Calculated properties

## MgCdHgTe3 (P-4m2)
PET-OMAD-S (machine-learned potential) results
V/N: 34.1 Å³ per atom

## BeCd2Te3 (Cmc21)
r2SCAN+D3(BJ)-ATM results
V/N: 29.9 Å³ per atom

## CdAt2 (R-3m)
optB88-vdW results
V/N: 40.9 Å³ per atom

## In2Al2As3Sb (R3m), +3% uniaxial strain along [1-100]
PET-OMat-S (machine-learned potential) results
V/N: 28.4 Å³ per atom